{"formula": "AuBe5-type ZrNi5", "sg": "F-43m", "case": "point defect Mo_{Zr}, substitution level 1/4", "xc": "r2SCAN", "density of states within about 0.4 eV of the Fermi level [states/eV per atom]": 0.890, "spin polarisation near the Fermi level [%]": -34.63, "largest spin moment on one atom [μB]": 0.365}
{"formula": "tin arsenide (Sn4As3)", "sg": "R-3m", "xc": "r²SCAN+rVV10", "density of states within about 0.4 eV of the Fermi level [states/eV per atom]": 0.305}
{"formula": "tantalum niobium nitride (Ta2NbN3)", "sg": "P-6", "xc": "rev-vdW-DF2", "remark": "doubtful", "density of states within about 0.4 eV of the Fermi level [states/eV per atom]": 0.123}
{"formula": "SnSi5C3Ge3", "sg": "P3m1", "case": "point defect As_{Ge} (site 3 of 3), substitution level 1/9", "xc": "PBE", "density of states within about 0.4 eV of the Fermi level [states/eV per atom]": 0.156}
{"formula": "PdNiGeSi", "sg": "Pm", "xc": "r2SCAN", "density of states within about 0.4 eV of the Fermi level [states/eV per atom]": 0.280}
{"formula": "NbWSe2Te2", "sg": "P3m1", "case": "neutral point defect Nb_{W}, supercell size: 24 atoms", "xc": "PBEsol", "remark": "doubtful", "density of states within about 0.4 eV of the Fermi level [states/eV per atom]": 0.586}
{"formula": "ordered Ba0.5Sr0.5Si2", "sg": "P2/m", "xc": "PBE", "density of states within about 0.4 eV of the Fermi level [states/eV per atom]": 0.289}
{"formula": "FePtNi intermetallic", "sg": "Cm", "case": "neutral point defect Pt_{Fe} (next to 3 Fe, 6 Ni and 3 Pt), supercell size: 36 atoms", "xc": "r2SCAN", "density of states within about 0.4 eV of the Fermi level [states/eV per atom]": 0.750, "spin polarisation near the Fermi level [%]": -59.56, "net spin moment of the cell [μB]": 48.7, "largest spin moment on one atom [μB]": 3.289}
{"formula": "TiTaNb2N4", "sg": "P3m1", "case": "C substituting for N (next to 3 Ta and 3 Ti), under +1.5% of biaxial strain in the (0001) plane, 25% C", "xc": "LDA", "density of states within about 0.4 eV of the Fermi level [states/eV per atom]": 0.342}
{"formula": "ordered GeS1.4Se0.6", "sg": "P3m1", "xc": "PBE+D3(BJ)", "remark": "doubtful", "density of states within about 0.4 eV of the Fermi level [states/eV per atom]": 0.154}
{"formula": "Si2CGe", "sg": "Pm", "case": "neutral C vacancy (next to 3 Ge and 1 Si), 32-atom cell", "xc": "GFN1-xTB (tight binding)", "density of states within about 0.4 eV of the Fermi level [states/eV per atom]": 0.225}
{"formula": "Hf3NbO8", "sg": "Pmm2", "case": "neutral O vacancy (site 4 of 6), 24-atom cell", "xc": "PBEsol", "remark": "doubtful", "density of states within about 0.4 eV of the Fermi level [states/eV per atom]": 0.217}
{"formula": "tantalum tungsten silicide (TaWSi4)", "sg": "C2/m", "case": "neutral point defect V_{Si} (next to 5 Si, 2 Ta and 3 W), supercell size: 36 atoms", "xc": "r2SCAN", "density of states within about 0.4 eV of the Fermi level [states/eV per atom]": 0.305}
{"formula": "1T-TiSe2", "case": "neutral point defect V_{Se}, supercell size: 27 atoms", "xc": "LDA", "density of states within about 0.4 eV of the Fermi level [states/eV per atom]": 0.410}
{"formula": "niobium molybdenum boride (NbMoB4)", "sg": "P6/mmm", "case": "point defect W_{Nb}, substitution level 1/4", "xc": "WC", "density of states within about 0.4 eV of the Fermi level [states/eV per atom]": 0.410}
{"formula": "Ni3Sn intermetallic", "sg": "P6_3/mmc", "xc": "PBE", "density of states within about 0.4 eV of the Fermi level [states/eV per atom]": 0.807}
{"formula": "Fe4Pt5Ni7 intermetallic", "sg": "Cmm2", "case": "point defect Ir_{Pt} (site 4 of 4), 10% Ir doping", "xc": "PBEsol", "density of states within about 0.4 eV of the Fermi level [states/eV per atom]": 0.951, "spin polarisation near the Fermi level [%]": -41.40, "net spin moment of the cell [μB]": 37.98, "largest spin moment on one atom [μB]": 3.032}
{"formula": "WN", "sg": "P63mc", "case": "neutral C interstitial, 36-atom cell", "xc": "r2SCAN", "density of states within about 0.4 eV of the Fermi level [states/eV per atom]": 0.501}
{"formula": "tantalum niobium titanium carbide (Ta2Nb3TiC6)", "sg": "Pm", "case": "point defect Cl_{C} (next to 1 Nb, 4 Ta and 1 Ti), 8.33% Cl doping", "xc": "PBEsol", "density of states within about 0.4 eV of the Fermi level [states/eV per atom]": 0.325}
{"formula": "LuZrPt2Au2 intermetallic", "sg": "Cm", "xc": "PBE", "density of states within about 0.4 eV of the Fermi level [states/eV per atom]": 0.377}
{"formula": "gallium telluride (Ga3Te4)", "sg": "I4_1/amd", "case": "point defect Ge_{Ga} (6-fold site), substitution level 1/12", "xc": "PBEsol", "density of states within about 0.4 eV of the Fermi level [states/eV per atom]": 0.299}
{"formula": "rhenium molybdenum oxide (Re3MoO12)", "sg": "P4/mmm", "case": "neutral point defect Mo_{Re} (site 2 of 2), supercell size: 32 atoms", "xc": "PBE", "density of states within about 0.4 eV of the Fermi level [states/eV per atom]": 0.185}
{"formula": "zirconium aluminum boride (ZrAlB4)", "sg": "Pmmm", "case": "point defect Ti_{Zr}, (001) biaxial strain ε = +1% (a {10-10} plane of the underlying hexagonal structure), substituted fraction 1/4", "xc": "PBE", "density of states within about 0.4 eV of the Fermi level [states/eV per atom]": 0.188}
{"formula": "ordered Hf0.2Zr0.4Ti0.4N", "sg": "Cm", "case": "point defect O_{N} (next to 1 Hf, 1 Ti and 4 Zr), substitution level 1/15", "xc": "r2SCAN", "density of states within about 0.4 eV of the Fermi level [states/eV per atom]": 0.367}